DFT results

[GGA-PBE] Co2GaSn (#123): formation energy = -0.02 eV per atom
[r2SCAN+rVV10] Sn5Ge2Si3 (R3m) (remark: doubtful: it includes the strain energy of another functional's geometry): formation energy = 0.13 eV per atom
[PBE+U] CoHf3O4F6 (#225): formation energy = -3.61 eV per atom
[PET-OMat-S (machine-learned potential)] RuCo2NiSi8 (Pmmm): formation energy = -0.39 eV per atom